ordered Ge₀.₅Si₀.₅O₂ (P2/c, No. 13), neutral Si vacancy, 24-site supercell, all Δμ = 0 relative to the elemental phases by MACE-MPA-0 (machine-learned potential) => formation energy 13.20 eV
HfCoNiSi2 (C2/m) by MACE-MPA-0 (machine-learned potential) => volume 13.6 Å³/atom
lanthanum oxyselenide (La₂O₂Se) (P3̄m1, No. 164), As incorporated on the Se sublattice, 1 in every 6 substituted by PBE => lattice constant a 4.089 Å, lattice constant c 7.244 Å, mean distance from the doped site to its 6 nearest neighbours 3.172 Å, change in volume per atom 0.429 %
(1 0 0) Al₂Cl₃Ga₂P₃ surface (C2, No. 5), d_slab = 10.2 Å by PBEsol => mean distance to the nearest neighbour 2.345 Å, distance between the film's outermost nuclei 8.926 Å, shortest distance between two atoms 2.274 Å